First-principles data

Formula, Theory, Remark, Barrier height Φ_Bn [eV], Barrier height Φ_Bp [eV]
ZnSe (001) with a Ti2Ga3 overlayer, r²SCAN with HSE06 band edges, this method failed its lab check, 0.96, 1.33